Calculated properties

formula  symmetry  case  functional  remark  result
3C-silicon carbide  -  vacancy–O defect pair (V_Si–O_C), 3C polytype, charge 0, spin 1, about C3v symmetry, nucleus: C with 4 Si at 1.88 to 1.91 Å, 2.98 Å from the atom with the most spin, mean of 6 alike  HSE06 hybrid DFT  -  A(¹³C) principal value (smallest in magnitude) 4.82 MHz; intermediate-magnitude principal value of the ¹³C hyperfine tensor 4.86 MHz; ¹³C hyperfine principal value A_zz (largest in magnitude) 9.96 MHz; core spin-polarisation contribution to the ¹³C Fermi contact term -1.65 MHz
ferroelectric Pca2_1 Hf0.5Zr0.5O2(111) film sandwiched between Ru(0001) electrodes under short-circuit conditions  -  6 cation planes thick, ordered alloy, hcp Ru strained to fit the film, abrupt single-domain model, polarization counted from cubic fluorite, with 1/2 H added for each outermost cation at its top interface, polarized away from the top interface  r2SCAN+rVV10  not checked against measurements  polarization along the film normal for the mid-film structure at zero electric field, with respect to cubic fluorite 34.0 μC cm⁻²; D (mid-film) 34.4 μC cm⁻²; mid-film strain along the film normal, referenced to bulk with identical in-plane lattice constants 0.1 %; average out-of-plane polar cation–anion displacement in the bulk 0.17 Å
hydroxylated α-cristobalite SiO2(101) (single silanols, 4.9 OH/nm²)  -  C atom (bonded to 3 H and Ga; one of 3 alike) of intact adsorbed GaMe3, coverage 0.61 per nm²  PBEsol ΔSCF on r2SCAN+rVV10 geometries  not checked against measurements  C 1s CLS (ref.: C bonded to 3 H and Ga in GaMe3 gas) -0.79 eV
Ruddlesden–Popper (RP) compound Ca2HfO4  -  (001) film at 0% biaxial strain, space group Pbca  r2SCAN+rVV10  not checked against measurements  deformation energy vs. the unstressed lattice 9.0 meV per formula unit; mean in-plane stress (positive for tension) 0.0 GPa
AlN(10-10), with one NH2 on each top Al and one H on each top N  -  etch step *NH + HBr(g) → Br (held as an anion, near the surface but with no covalent bond to it) + *NH-H (HBr splitting its H-Br bond), 0.93 nm² cell  ωB97M-V//r2SCAN+rVV10  not checked against measurements; other bonds change too  reaction energy referenced to the separated reactants -1.59 eV
amorphous In-Ga-Zn-O (In:Ga:Zn = 2:2:1)  -  O atom (of a hydroxyl; neighbours In at 2.24 Å (which has 5 O), In at 2.25 Å (6 O), In at 2.37 Å (6 O); H at 0.993 Å; 0.99 Å from the defect) at interstitial H (charge -1; as a hydroxyl; nearest metals In at 2.6 Å, In at 2.8 Å, In at 2.9 Å, Ga at 3.0 Å and In at 3.1 Å)  r2SCAN meta-GGA  not checked against measurements; a learned potential made the glass; the structure isn't a minimum in HSE06; metals trap two of the electrons, and in HSE06 such forms are almost never as stable as charge +1; includes a lasting rearrangement of the glass; without the cell's charged background, about 0.2 eV higher per unit of positive charge; with the core hole its sign may differ  initial-state O 1s core-level binding energy shift relative to the O average in the defect-free film 0.65 eV; initial-state O 1s core-level shift (CLS) from the same atom's binding energy in the pristine structure 1.09 eV
t-Hf0.5Zr0.5O2:Ca (P42/nmc) with 3.12% Ca on the cation sublattice and 1.56% charge-compensating V_O on the O sublattice  -  clamped to the polar phase's (001) plane at 0% biaxial strain, in its own lowest orientation, one quasi-random Zr16Hf15CaO63 cell  r2SCAN+rVV10  -  average transverse effective charge Z*_T of Ca 2.53 e; average transverse effective charge Z*_T of Hf 5.25 e; average transverse effective charge Z*_T of Zr 5.38 e; average transverse effective charge Z*_T of O -2.65 e
the gas-phase dissociation TaCl3(NMe2) → TaCl2(NMe2) + Cl  -  -  ωB97M-V//ωB97X-D3(BJ)  not checked against measurements; a ground state's spin is unsure; spin-contaminated  bond dissociation energy at 0 K 4.56 eV
surface step SiH2OC(CH3)(CHC(CH3)(O))* → SiHOC(CH3)(CHC(CH3)(O))* + H* on the Mo(321) surface  -  -  harmonic transition-state theory on r2SCAN+rVV10//rev-vdW-DF2  the same calculation in rev-vdW-DF2 missed its lab check on barriers  log10(k_1/s⁻¹), forward step, T = 200 °C 12.0; log10(k_1/s⁻¹), forward step, T = 300 °C 12.3; log10(k_1/s⁻¹), forward step, T = 400 °C 12.5; log₁₀(k_−1/s⁻¹), reverse step, per site with θ = 1 for each reacting adsorbate, T = 300 °C 6.8
LaGa2  P6/mmm  r2SCAN structure  PBEsol + Boltzmann transport with a constant mean free path  the same calculation in r2SCAN missed its lab check; the lattice has imaginary phonons at 295 K in one or more functionals  apparent carrier concentration from the magnitude of the mean Hall coefficient at 295 K 15.4 ×10²² cm⁻³; μ_Hall/ℓ (T = 295 K, MFP ℓ in nm) 0.238 cm²/(V s)
gas-phase dissociative ionization e⁻ + GeCl2(OMe) → GeCl(OMe) + Cl⁺ + 2 e⁻  -  -  PBE0-D3(BJ)//ωB97X-D3(BJ)  not checked against measurements  reaction threshold energy from thermochemistry at 0 K 14.91 eV
S at the asymmetric 60° grain boundary (-9 3 4)/(-5 -1 20) in C11b MoSi2  -  lowest arrangement found, 3.32 solute atoms per nm²  r2SCAN meta-GGA  not checked against measurements; the solute changed the boundary's structure; a lower structure may exist  mean segregation energy E_seg per solute atom referenced to the lowest-energy site in bulk MoSi2 (negative = favorable) -6.75 eV
the gas-phase dissociation Y(OMe) → Y + OCH3  -  -  r2SCAN-D4//ωB97X-D3(BJ)  not checked against measurements; an atom's spin-orbit lowering may be too small  bond dissociation energy at 0 K 4.75 eV
rock salt Al0.67Sc0.33N with Y on 8.33% of the cation sites  -  stress-free, one quasi-random Al28Sc16Y4N48 cell  r2SCAN+rVV10  -  effective coordination of N atoms 5.6; mean bond length at N sites 2.125 Å
surface reaction AlClF2_ads → AlClF_ads + F_ads on NiAl(110), Al/Ni termination  -  -  optB88-vdW//rev-vdW-DF2  this method puts whole depositions too far uphill  reaction energy at infinite separation of the adsorbed species 0.69 eV
[1-10] symmetric tilt grain boundary Σ17(334) of body-centred cubic W  -  -  r2SCAN meta-GGA  not checked against measurements  W_sep referenced to bulk-cut surfaces after relaxation 5.18 J/m^2; Griffith work of fracture of the perfect crystal on the boundary planes 7.79 J/m^2
the gas-phase dissociation Pd(acac)2⁻ → Pd(acac)⁻ + acac  -  acac: acetylacetonato  ωB97M-V//ωB97X-D3(BJ)  not checked against measurements  dissociation energy (T = 0 K) 3.66 eV
combined attack of HF and H3O⁺ on a Si(CH3)(NH2)2-NHSiH3 cluster representing SiCN with Si–N bond rupture in aqueous medium  -  3 further explicit waters, etchant at 1 mol/L, its parts already together, associative path  ωB97M-V/C-PCM//B3LYP-D4  this method missed its lab check  ΔG_RC relative to isolated reactants (T = 25 °C) -42.0 kJ/mol; ΔG_TS1 relative to the sum of the isolated reactants (Si–F bond making, T = 25 °C) -29.4 kJ/mol; ΔG of the first intermediate (adduct) vs. separated reactants at 25 °C -108.1 kJ/mol; Gibbs free energy of the second intermediate (adduct) relative to the separated reactants at 25 °C -52.6 kJ/mol; relative Gibbs energy of intermediate 3 (adduct, 25 °C, separated reactants = 0) -93.7 kJ/mol; ΔG(separated reactants → product complex) at 25 °C -144.3 kJ/mol
wurtzite CoO(0001) with 5.7 bridging OH per nm² (a model of cobalt's native oxide)  -  HfCl4 adsorbed on a full inhibitor layer of acetic acid (bound by AcOH + OH* → C2H3O2* + H2O; 5.7 per nm²), 1.40 nm² cell  optB88-vdW//r2SCAN+rVV10  not checked against measurements; includes a rearrangement of the surface; this method nearly closes the oxide's gap  energy of molecular adsorption, with negative values meaning bound -0.52 eV
wurtzite-type GaN with erbium substituted on 50% of the cation sites  -  stress-free, one quasi-random Ga24Er24N48 cell  r2SCAN+rVV10  -  mean Born effective charge of Ga, ⊥ c 2.76 e; average cc component of the Born effective charge tensor of Ga 2.81 e; mean Born effective charge of Er, ⊥ c 2.99 e; average cc component of the Born effective charge tensor of Er 3.38 e; mean Born effective charge of N, ⊥ c -2.88 e; average cc component of the Born effective charge tensor of N -3.09 e
amorphous Ga-Zn mixed oxide with a molar Ga-to-Zn ratio of 5:1  -  Zn atom (neighbours O at 1.94, 1.98, 2.10, 2.10 and 2.36 Å; nearest metal Ga at 2.81 Å; 7.09 Å from the defect) at an O vacancy holding one H (charge 0; as H on metal; the missing O was bonded to 3 Ga; nearest metals Ga at 1.7 Å, Ga at 1.8 Å, Ga at 2.4 Å, Ga at 3.4 Å and Ga at 3.7 Å)  HSE06 on r2SCAN geometries  not checked against measurements; a learned potential made the glass; the isotropic part lacks core polarization; this form is never the stable one in HSE06  Fermi contact term a_iso for ⁶⁷Zn 6.6 MHz; principal ⁶⁷Zn HFCC (smallest in magnitude) 5.7 MHz; intermediate-magnitude principal value of the ⁶⁷Zn hyperfine tensor 5.9 MHz; largest-magnitude ⁶⁷Zn A-tensor principal component 8.0 MHz
amorphous In-Zn oxide (In:Zn = 1:3)  -  O atom (bonded to 2 In and 2 Zn; 2.43 Å from the defect) at interstitial H (charge -1; as a hydroxyl; nearest metals Zn at 2.2 Å, Zn at 2.3 Å, In at 2.5 Å, In at 2.6 Å and In at 2.6 Å)  LAK on r2SCAN geometries  such values missed their lab check; a learned potential made the glass; it may ionize in a larger cell; metals trap two of the electrons, and in HSE06 such forms are almost never as stable as charge +1; includes a lasting rearrangement of the glass  NQCC C_Q for ¹⁷O 1.69 MHz
orthorhombic CaAuGa  Pnma  r2SCAN structure, axes b < a < c  HSE06 hybrid DFT  -  areal ballistic conductance for transport normal to the (111) plane 0.415 ×10¹⁵ S/m²
the aqueous cleavage of the Ge-O bond of Ge(OH)2F-OGe(OH)3 (a cluster model of GeO2) by HF  -  3 further explicit waters, etchant at 1 mol/L, associative path  PBE0-D3(BJ)/SMD//B3LYP-D4  this method missed its lab check; the change with temperature is unreliable  lg(k/s⁻¹) per bond from Eyring theory at 80 °C and c(etchant) = 1 mol/L 7.4